Calculated properties

According to PET-OMAD-S (machine-learned potential), ordered InP₀.₅Sb₀.₅ [R3m] has a Voigt–Reuss–Hill shear modulus of 20.75 GPa, an aggregate Young's modulus Y (VRH) of 54.66 GPa, an elastic modulus C11 of 81.39 GPa, an elastic modulus C12 of 33.78 GPa, an elastic modulus C13 of 31.38 GPa and an elastic modulus C33 of 92.05 GPa.
According to PBE, La₄As₃N [Pm-3m] (remark: doubtful) has a Voigt–Reuss–Hill shear modulus of 43.12 GPa, an aggregate Young's modulus Y (VRH) of 107.6 GPa, a Hill-averaged Poisson ratio of 0.247, an isotropic aggregate V_P of 4.613 km/s, a transverse sound velocity v_t of the polycrystalline aggregate of 2.674 km/s and a Debye temperature Θ_D from the average sound velocity of 293.3 K.
At the EAM (force field) level, AgCuAl [C2/m] (remark: doubtful: it relaxed to a cell whose proportions differ from the given one's by over 8%) shows a Voigt–Reuss–Hill shear modulus of 38.41 GPa and an aggregate Young's modulus Y (VRH) of 104.3 GPa.
At the PET-MAD-S 1.6 (machine-learned potential) level, GaIn₂H₉ [P-3m1] shows a Voigt–Reuss–Hill shear modulus of 29.58 GPa, an aggregate Young's modulus Y (VRH) of 74.90 GPa, an elastic modulus C11 of 90.39 GPa, an elastic modulus C12 of 28.86 GPa, an elastic modulus C13 of 40.67 GPa and an elastic modulus C33 of 79.56 GPa.